Q: What does RPBE + transition-state theory with a kT/h prefactor give for a Si dangling bond (backed by two Si and one Ge, a model of the Pb1 centre) near the interface of SiO₂ on pseudomorphic Si₀.₅Ge₀.₅(001) with the in-plane lattice constant of Si (1.0 Å into the Si0.5Ge0.5 from interface 1, total charge 0, reaction: Si-H → bare Si + H on a nearby anion) (remark: one path at one site in one model; the same calculation in HSE06 missed its lab check)?
A: The log10 of the ZPE-corrected forward rate constant in s⁻¹ at 125 °C is -18.4, the log10 of the ZPE-corrected forward rate constant in s⁻¹ at 400 °C is -5.4, the log10(k_reverse [s⁻¹]) at 125 °C, incl. ZPE is 10.4 and the log10(k_reverse [s⁻¹]) at 400 °C, incl. ZPE is 11.7.